Within DFT-HSE06, O interstitial near the amorphous Al$_2$O$_3$/amorphous In$_3$GaZn$_2$O$_8$ interface (in a-Al$_2$O$_3$ 2.9 Å from interface 2, nearest neighbours 2 Al + 1 In when q = +2, 2 Al + 1 Zn when q = -2) (remark: one site in one model; includes a wider rearrangement of the stack; the defect moves or rebonds away from this site; its depth differs with its charge; this method missed its lab check) is found to have a transition level above valence band of amorphous In3GaZn2O8 (+2/+1) of 0.69 eV, a transition level below conduction band of amorphous In3GaZn2O8 (+2/+1) of 1.58 eV, a transition level above valence band of amorphous Al2O3 (+2/+1) of 1.16 eV and a transition level below conduction band of amorphous Al2O3 (+2/+1) of 4.28 eV.
O interstitial near the amorphous HfO$_2$/amorphous In$_3$GaZn$_2$O$_8$ interface (a-In$_3$GaZn$_2$O$_8$, distance to interface 2 = 4.3 Å, q = +2: bonds to 2 In + 2 Zn, q = -2: bonds to 3 In + 1 Zn) was studied in DFT-HSE06 (remark: one site in one model; the glass itself may hold the carrier; the defect moves or rebonds away from this site; its depth differs with its charge; this method missed its lab check), where its transition level above valence band of amorphous In3GaZn2O8 (+2/+1) equals 0.70 eV, its transition level below conduction band of amorphous In3GaZn2O8 (+2/+1) equals 1.57 eV, its transition level above valence band of amorphous HfO2 (+2/+1) equals 0.83 eV and its transition level below conduction band of amorphous HfO2 (+2/+1) equals 4.72 eV.